Computed values

formula, space group, case, method, remark, result
4H-silicon carbide, -, "Cr substitutional on C, on the 2a site with 4 Si neighbours at a mean 1.89 Å", HSE06 hybrid DFT, this method missed its lab check on levels, zero phonon line (hole capture at charge 0) 2.18 eV; relaxation energy (hole capture at charge 0) 0.49 eV; mean phonon energy (hole capture at charge 0) 63 meV; lower bound on the Huang Rhys factor (hole capture at charge 0) 7.7; classical barrier to nonradiative capture (hole capture at charge 0) 1.46 eV; emission peak if radiative (hole capture at charge 0) 1.69 eV
Si2ON2, Cmc21, Sc on Si's site, DD-RSH-CAM, a lower state may be missing; this method missed its lab check on levels, zero phonon line (electron capture at charge 0) 6.19 eV; relaxation energy (electron capture at charge 0) 1.31 eV; mean phonon energy (electron capture at charge 0) 89 meV; lower bound on the Huang Rhys factor (electron capture at charge 0) 14.8; classical barrier to nonradiative capture (electron capture at charge 0) 4.53 eV; emission peak if radiative (electron capture at charge 0) 4.87 eV
m-zirconia, -, Ti substitutional on Zr, DD-RSH-CAM, this method missed its lab check on levels, zero phonon line (hole capture at charge -1) 4.12 eV; relaxation energy (hole capture at charge -1) 1.15 eV; mean phonon energy (hole capture at charge -1) 73 meV; lower bound on the Huang Rhys factor (hole capture at charge -1) 15.7; classical barrier to nonradiative capture (hole capture at charge -1) 1.91 eV; emission peak if radiative (hole capture at charge -1) 2.97 eV
wurtzite BeO, P63mc, interstitial Cl, r2SCAN with HSE06 band edges, a lower state may be missing; the guest may have taken a host atom's site, zero phonon line (electron capture at charge 0) 5.17 eV; relaxation energy (electron capture at charge 0) 2.38 eV; mean phonon energy (electron capture at charge 0) 108 meV; lower bound on the Huang Rhys factor (electron capture at charge 0) 22.0; classical barrier to nonradiative capture (electron capture at charge 0) 0.82 eV; emission width at 300 K (electron capture at charge 0) 1.21 eV
beta-gallium oxide, C2/m, interstitial F, r2SCAN with HSE06 band edges, a lower state may be missing, zero phonon line (electron capture at charge 0) 2.66 eV; relaxation energy (electron capture at charge 0) 1.55 eV; mean phonon energy (electron capture at charge 0) 70 meV; lower bound on the Huang Rhys factor (electron capture at charge 0) 22.1; classical barrier to nonradiative capture (electron capture at charge 0) 0.20 eV; emission width at 300 K (electron capture at charge 0) 0.83 eV
tetragonal lead titanate, P4mm, Mo substitutional on Ti, HSE06 hybrid DFT, -, zero phonon line (electron capture at charge +2) 1.60 eV; relaxation energy (electron capture at charge +2) 0.84 eV; mean phonon energy (electron capture at charge +2) 79 meV; lower bound on the Huang Rhys factor (electron capture at charge +2) 10.6; classical barrier to nonradiative capture (electron capture at charge +2) 0.17 eV; emission peak if radiative (electron capture at charge +2) 0.77 eV
monoclinic arsenic telluride, -, "Ru substitutional on As, on the 4i site with 6 Te neighbours at a mean 2.87 Å", r2SCAN+rVV10 with HSE06 band edges, this method missed its lab check on levels, zero phonon line (electron capture at charge 0) 0.42 eV; relaxation energy (electron capture at charge 0) 0.07 eV; emission width at 300 K (electron capture at charge 0) 0.14 eV
alpha-arsenic triselenide, -, interstitial C, HSE06 hybrid DFT, a lower state may be missing; a charge may not be stable; this method missed its lab check on levels, zero phonon line (hole capture at charge -1) 1.22 eV; relaxation energy (hole capture at charge -1) 0.35 eV; emission peak if radiative (hole capture at charge -1) 0.87 eV; emission width at 300 K (hole capture at charge -1) 0.34 eV
2H-WS2, P63/mmc, interstitial As, r2SCAN+rVV10 with HSE06 band edges, a lower state may be missing, zero phonon line (electron capture at charge +1) 0.88 eV; relaxation energy (electron capture at charge +1) 0.21 eV; emission width at 300 K (electron capture at charge +1) 0.25 eV
α-AlF3, R-3c, Sb on Al's site, HSE06 hybrid DFT, a charge may not be stable, zero phonon line (electron capture at charge +1) 6.46 eV; relaxation energy (electron capture at charge +1) 2.17 eV; mean phonon energy (electron capture at charge +1) 83 meV; lower bound on the Huang Rhys factor (electron capture at charge +1) 26.3; classical barrier to nonradiative capture (electron capture at charge +1) 2.11 eV; emission peak if radiative (electron capture at charge +1) 4.29 eV
alpha-bismuth telluride, -, "C substitutional on Te, on the 6c site with 3 Bi + 2 Te neighbours at a mean 3.36 Å", HSE06 hybrid DFT, may be too deep; this method missed its lab check on levels, zero phonon line (electron capture at charge -1) 0.50 eV; relaxation energy (electron capture at charge -1) 0.36 eV; mean phonon energy (electron capture at charge -1) 14 meV; lower bound on the Huang Rhys factor (electron capture at charge -1) 26.1; classical barrier to nonradiative capture (electron capture at charge -1) 0.01 eV
Dy2O3, Ia-3, interstitial Cl, r2SCAN with HSE06 band edges, a lower state may be missing; the guest may have taken a host atom's site; a charge may not be stable, zero phonon line (electron capture at charge 0) 3.86 eV; relaxation energy (electron capture at charge 0) 1.33 eV; emission width at 300 K (electron capture at charge 0) 0.69 eV
trigonal tellurium, -, interstitial B, HSE06 hybrid DFT, an unsure finite-size correction; a lower state may be missing; a charge may not be stable; this method missed its lab check on levels, zero phonon line (hole capture at charge -1) 0.42 eV
ZnO (zinc oxide), -, Rh substitutional on Zn, r2SCAN with HSE06 band edges, -, zero phonon line (hole capture at charge 0) 1.41 eV; relaxation energy (hole capture at charge 0) 0.68 eV; mean phonon energy (hole capture at charge 0) 39 meV; lower bound on the Huang Rhys factor (hole capture at charge 0) 17.3; classical barrier to nonradiative capture (hole capture at charge 0) 0.20 eV; emission width at 300 K (hole capture at charge 0) 0.48 eV
cubic diamond (carbon), -, interstitial Fe, r2SCAN with HSE06 band edges, a lower state may be missing, zero phonon line (hole capture at charge -1) 3.52 eV; relaxation energy (hole capture at charge -1) 0.12 eV; mean phonon energy (hole capture at charge -1) 108 meV; lower bound on the Huang Rhys factor (hole capture at charge -1) 1.1; classical barrier to nonradiative capture (hole capture at charge -1) 24.53 eV; emission width at 300 K (hole capture at charge -1) 0.27 eV
wurtzite AlN, P63mc, Er on Al's site, DD-RSH-CAM, -, zero phonon line (electron capture at charge +1) 5.66 eV; relaxation energy (electron capture at charge +1) 0.81 eV; mean phonon energy (electron capture at charge +1) 73 meV; lower bound on the Huang Rhys factor (electron capture at charge +1) 11.1; classical barrier to nonradiative capture (electron capture at charge +1) 7.23 eV; emission peak if radiative (electron capture at charge +1) 4.85 eV
quartz (silica), P3221, Zr substitutional on Si, r2SCAN with HSE06 band edges + a polaron self-interaction correction, -, zero phonon line (electron capture at charge +1) 6.80 eV; relaxation energy (electron capture at charge +1) 3.24 eV; mean phonon energy (electron capture at charge +1) 49 meV; classical barrier to nonradiative capture (electron capture at charge +1) 0.98 eV; emission width at 300 K (electron capture at charge +1) 1.09 eV
B-Ta2O5, C2/c, interstitial Si, r2SCAN with HSE06 band edges + a polaron self-interaction correction, a lower state may be missing; an unsure finite-size correction, zero phonon line (hole capture at charge +3) 3.75 eV; relaxation energy (hole capture at charge +3) 0.97 eV; mean phonon energy (hole capture at charge +3) 79 meV; lower bound on the Huang Rhys factor (hole capture at charge +3) 12.2; classical barrier to nonradiative capture (hole capture at charge +3) 2.00 eV; emission width at 300 K (hole capture at charge +3) 0.68 eV
beta-silicon nitride, -, Re substitutional on Si, HSE06 hybrid DFT, -, zero phonon line (hole capture at charge -1) 3.47 eV; relaxation energy (hole capture at charge -1) 0.65 eV; mean phonon energy (hole capture at charge -1) 97 meV; lower bound on the Huang Rhys factor (hole capture at charge -1) 6.7; classical barrier to nonradiative capture (hole capture at charge -1) 3.08 eV; emission peak if radiative (hole capture at charge -1) 2.82 eV
cubic boron phosphide, -, Ti substitutional on B, HSE06 hybrid DFT, this method missed its lab check on levels, zero phonon line (hole capture at charge 0) 1.18 eV; relaxation energy (hole capture at charge 0) 0.22 eV; mean phonon energy (hole capture at charge 0) 41 meV; lower bound on the Huang Rhys factor (hole capture at charge 0) 5.4; classical barrier to nonradiative capture (hole capture at charge 0) 1.02 eV; emission peak if radiative (hole capture at charge 0) 0.96 eV
zinc blende Ge0.5Si0.5, -, interstitial H, r2SCAN with HSE06 band edges, -, zero phonon line (hole capture at charge 0) 0.81 eV; relaxation energy (hole capture at charge 0) 0.10 eV; mean phonon energy (hole capture at charge 0) 41 meV; lower bound on the Huang Rhys factor (hole capture at charge 0) 2.5; classical barrier to nonradiative capture (hole capture at charge 0) 1.21 eV; emission width at 300 K (hole capture at charge 0) 0.19 eV
hexagonal boron nitride, -, interstitial W, r2SCAN+rVV10 with HSE06 band edges, a lower state may be missing, zero phonon line (electron capture at charge +1) 2.80 eV; relaxation energy (electron capture at charge +1) 0.27 eV; mean phonon energy (electron capture at charge +1) 132 meV; lower bound on the Huang Rhys factor (electron capture at charge +1) 2.0; classical barrier to nonradiative capture (electron capture at charge +1) 6.01 eV; emission width at 300 K (electron capture at charge +1) 0.44 eV
B4C (boron carbide), Cm, "F substitutional on C, on the 2a site with 4 B neighbours at a mean 1.56 Å", r2SCAN with HSE06 band edges, -, zero phonon line (electron capture at charge +1) 1.95 eV; relaxation energy (electron capture at charge +1) 1.31 eV; mean phonon energy (electron capture at charge +1) 39 meV; lower bound on the Huang Rhys factor (electron capture at charge +1) 33.2; classical barrier to nonradiative capture (electron capture at charge +1) 0.08 eV
cubic SrTiO3, Pm-3m, Co on Ti's site, DD-RSH-CAM, this method missed its lab check on levels, zero phonon line (hole capture at charge -2) 2.20 eV; relaxation energy (hole capture at charge -2) 1.06 eV; mean phonon energy (hole capture at charge -2) 91 meV; classical barrier to nonradiative capture (hole capture at charge -2) 0.30 eV; emission peak if radiative (hole capture at charge -2) 1.14 eV; emission width at 300 K (hole capture at charge -2) 0.75 eV